Compound  Space group  Method  Remark  Enthalpy of formation [eV atom⁻¹]
Ba2SbSnP  P21/m  DFT (r2SCAN)  -  -1.0
Mg6AuZn  I4/mmm  mBEEF  doubtful: it includes the strain energy of another functional's geometry  -0.2